Simulation summary

NaPtAs (space group I41md) / DFT-r2SCAN / net magnetic moment: 0.00 μB/atom
rhombohedral Al₂Ca₂Mg₁₅ (space group R-3m) / DFT-r2SCAN / net magnetic moment: 0.00 μB/atom